Simulation summary

Crystal	Symmetry	System	Method	Remark	Result
Zn2HfTiN4	Pc	(1 0 1) facet	r2SCAN	may be polar	specific surface energy 1.9 J m-2
VCrAlB2	Cmcm	-	PBEsol	-	volume 10 Å³/atom
CaGeAs2	I-42d	-	r²SCAN+rVV10	-	net magnetization 0.0 Bohr magnetons per atom
MgAl3	R-3m	spin-orbit: if heavy	isotropic Eliashberg theory in r²SCAN	-	isotropic Eliashberg Tc (r2SCAN, SOC-corrected where applicable) 0.7 K
chalcopyrite-ordered In0.5Ga0.5As	-	temperature: 300, bands: hse06, carriers: holes, doping: 19	phonons at Γ and the response to a field (r²SCAN+rVV10)	-	total (electronic + ionic) dielectric constant passed to AMSET 14.7; effective polar phonon energy 31 meV
mercury sulfide	Pnma	temperature: 900, bands: hse06, carriers: electrons, doping: 19	strained cells' stresses (r²SCAN+rVV10)	-	P-wave modulus (AMSET input) 43 GPa
CaInF3	R-3c	-	r2SCAN	-	theoretical band gap 3.5 eV
ordered Rb0.75Li0.25Cl	R-3c	-	r²SCAN+rVV10	-	volume 31 Å³/atom
TiAuAl	F-43m	temperature: 300, bands: hse06, carriers: electrons, doping: 19	phonons at Γ and the response to a field (r²SCAN)	-	total (electronic + ionic) dielectric constant passed to AMSET 26.4; effective polar phonon energy 31 meV
Sc2Mg14N3	P-3m1	-	PBEsol	-	K0 54 GPa
CdSb2	P4_12_12	-	r²SCANh	-	heat of formation -0.1 eV atom⁻¹
BaSr2TiO5	P4/ncc	-	r2SCAN	-	heat of formation -3.2 eV atom⁻¹
GeV(BO3)2	R-3	-	r²SCAN+U	-	net magnetization 0.0 Bohr magnetons per atom
GdTiO3	Pnma	-	Boltzmann equation in r²SCAN+U	-	proportion of κ_lat due to intermode phonon tunnelling at 300 K (Boltzmann transport, r²SCAN+U) 7.09 %; mean phonon Γ/ω (r2SCAN+U, 300 K) 1.9 %
Cr3(P2O7)2	P-1	-	harmonic phonons (r²SCAN+U, with PBEsol+U's Born charges)	-	lowest optical phonon frequency at Γ from r2SCAN+U (negative if imaginary) 92 cm-1; average vibrational frequency from r2SCAN with a Hubbard U correction 522 cm-1; zero-point energy (r2SCAN+U) 97.1 meV atom⁻¹; highest r2SCAN+U phonon frequency 1305 cm-1
Sc2PS	P4/mmm	-	r2SCAN	-	ρph(300 K) along the best-conducting direction (r2SCAN) 15.18 micro-ohm cm; resistivity ratio of the least conductive to the most conductive direction at the r2SCAN level 1.15; r2SCAN electron-phonon resistivity at 77 K in the Ziman approximation 1.60 micro-ohm cm; r2SCAN phonon-limited TCR at 300 K 0.393 % per K; r2SCAN Drude scattering time τ at 300 K 11.7 fs; r2SCAN plasma frequency 5.00 eV